Calculated properties

- reaction Rh(cod)(Cp)* → Rh(cyclo[CH2CH2CHCHCH2CHCHCH])(Cp)* + H* on Rh(111) precovered with 10.2 H per nm², 1.57 nm² cell, cod: 1,5-cyclooctadiene: harmonic transition-state theory on rev-vdW-DF2 (remark: this method missed its lab check on clean surfaces' barriers; may be too fast, as any rise to the separated fragments isn't counted) log10(k1/s⁻¹), forward step, T = 200 °C 6.3, log10(k1/s⁻¹), forward step, T = 300 °C 7.6, log10(k1/s⁻¹), forward step, T = 400 °C 8.5
- the reaction MoF6* → MoF5* + F* on Si-terminated hexagonal MoSi2(10-11): harmonic transition-state theory on RPBE//rev-vdW-DF2 (remark: the surface itself rearranges) log10(k1/s⁻¹), forward step, T = 200 °C 2.7, log10(k1/s⁻¹), forward step, T = 300 °C 4.3, log10(k1/s⁻¹), forward step, T = 400 °C 5.4, 300 °C reverse rate constant per site at unit coverages, log10(k/s⁻¹) 1.4, log10 of the fraction of gas-phase collisions with the surface that lead to reaction at 300 °C -3.0